Calculated properties

orthorhombic BaVS3(0 1 0) surface (space group Cmc21), 22.8 Å thick film / HSEsol / magnetization M: 0.17 μ_B/atom
tetragonal Nb2VC2 (space group P4/mbm) / DFT (PBEsol) / formation enthalpy: -0.40 eV per atom
hexagonal Sc4CuC2Sb (space group P-6m2), Sb-site Pb, substitution level 1/4 / r2SCAN meta-GGA (remark: doubtful: the cells may differ in a second way, such as a distortion that only some of them made, so their differences needn't come from the stated change) / mean density of states in a window of roughly ±0.4 eV centred on EF: 0.475 states/eV per atom
half-Heusler ZrPdGe / MACE-MPA-0+D3(BJ) (machine-learned potential) / polycrystalline shear modulus in the Voigt-Reuss-Hill approximation: 42.36 GPa / aggregate Young's modulus Y (VRH): 116.1 GPa / elastic stiffness coefficient c11: 184.4 GPa / elastic stiffness coefficient c12: 130.6 GPa / elastic stiffness coefficient c44: 57.45 GPa / Poisson's ratio (Hill): 0.370
Mo3Al2C (space group P4132), V substituting for Mo, 1 in 12 / HISS (remark: doubtful: the cells may differ in a second way, such as a distortion that only some of them made, so their differences needn't come from the stated change) / mean density of states in a window of roughly ±0.4 eV centred on EF: 0.398 states/eV per atom
cubic NaAg3TiTe4 (space group P-43m), Ag-site Hg, substitution level 1/12 / DFT (PBEsol) / energy of substitution: 0.64 eV
monoclinic Sr3Hg2SnGe (space group C2/c) / PET-MAD-S 1.6 (machine-learned potential) / polycrystalline shear modulus in the Voigt-Reuss-Hill approximation: 21.26 GPa / aggregate Young's modulus Y (VRH): 53.33 GPa / maximum zone-centre vibrational frequency of the computational cell: 158.9 cm^-1 / formation energy referenced to the Immm phases of Sr3Hg2Sn2 and Sr3Hg2Ge2: 7.062 meV/atom / Poisson's ratio (Hill): 0.254 / longitudinal sound velocity vl (polycrystalline): 3.149 km/s
BaRh2GaAs (space group I4mm), Hg substituting for Ga, 1 in 5 / DFT (PBEsol) / energy of substitution: 1.11 eV